Computed values

According to r2SCAN, calibrated, Ir3Sn7 (space group Im-3m) (element: Sn) has a ¹¹⁹Sn Mössbauer isomer shift of 1.92 mm/s.
At the r2SCAN, calibrated level, Ca2Zn3Sn6 (space group Cmcm) (element: Sn) shows a ¹¹⁹Sn Mössbauer isomer shift of 2.15 mm/s.
According to r2SCAN+rVV10, calibrated, PtSnSi (space group R-3m) (element: Sn) has a ¹¹⁹Sn Mössbauer isomer shift of 2.31 mm/s.
According to r2SCAN+rVV10, calibrated, AgSn4Se8 (space group R-3m) (element: Sn) has a ¹¹⁹Sn Mössbauer isomer shift of 1.76 mm/s.